{"formula": "RhCp(CO)2 + (CH3)2NNH2 thermal ALD of Rh on an Rh(111) substrate", "case": "doses: 10 Pa for 2 s then 100 Pa for 10 s, with 5 s purges", "xc": "a mean-field microkinetic model on RPBE//rev-vdW-DF2 (worse than guessing on published processes)", "remark": "this model missed its lab check; the model has no sink for the precursor's carbon, so any that stays limits growth; no growth of Rh, with solid C favoured; that may be false, as this functional puts deposition too far uphill", "net Rh growth per cycle (100 °C) [atoms/nm²]": 0.00, "net Rh growth per cycle (200 °C) [atoms/nm²]": 0.00}
{"formula": "thermal ALD of RhSi on Si-terminated MnP-type RhSi(011) (axes b < a < c) from [RhCl(PF3)2]2, then SiCl4, then H2", "case": "doses: 10 Pa for 2 s then 100 Pa for 10 s then 100 Pa for 10 s, with 5 s purges", "xc": "a mean-field microkinetic model on RPBE//rev-vdW-DF2 (worse than guessing on published processes)", "remark": "this model missed its lab check; growth from the precursor alone may be false; saturation is unsure, as dense layers rebuild the surface; self-limited growth, off the film's composition", "net Rh growth per cycle (300 °C) [atoms/nm²]": 1.7, "net Si growth per cycle (300 °C) [atoms/nm²]": 0.00, "net Rh growth per cycle (400 °C) [atoms/nm²]": 5.0, "net Si growth per cycle (400 °C) [atoms/nm²]": 0.00}